Calculated properties

## Ba₃S₂Te (P3̄m1, no. 164)
r2SCAN+rVV10 results
volume: 35.8 Å³/atom

## Be₂Ca₂N₄Zr (P1̄, no. 2)
r2SCAN results
volume: 11.6 Å³/atom

## Co₂Li₂O₅ (P1̄, no. 2)
r2SCAN+U results
largest atomic moment: 0.97 μB
magnetisation: 0.00 T
lead of parallel spins over the best other order: -12 meV per magnetic atom

## Na2W2O7 (Cmc21)
r2SCAN results
formation energy: -2.33 eV/atom
expt.: Na2W2O7 (Cmce): formation enthalpy = -574.8 kcal/mol (298 K)

## Ni4CrCl10 (P-1)
r2SCAN+U+rVV10 results
formation energy: -1.09 eV/atom

## Ba₂BeH₆ (I4̄2m, no. 121)
r2SCAN results
volume: 16.5 Å³/atom

## MnCu (P4/nmm)
r2SCAN+rVV10 results
volume: 12.7 Å³/atom

## ordered GaSe₀.₅S₀.₅ (R3m, no. 160)
PBE results
volume: 27.0 Å³/atom